Within r2SCAN meta-GGA, Mn at the Σ17 (410)[001] symmetric tilt grain boundary in fcc Cu (on Cu sites, solute coverage 3.79 atoms/nm²) is found to have a shortest Mn-Cu contact of 2.63 Å, a net Bader charge of the Mn solute atom of 0.82 e, a change in grain boundary normal expansion with respect to the clean boundary of 0.06 Å and a μ(Mn solute) of 4.18 Bohr magnetons.